Calculations on SnI2O6F2 [P21] with r²SCAN and r²SCAN+rVV10 yield a high-frequency relative permittivity of 3.51, an ionic permittivity of 6.70, an optical refractive index of 1.87, an optical anisotropy Δn of 0.272, a reflectance R (hν < Eg) of 0.092 and an electronic polarizability of 17.3 Å³ per formula unit.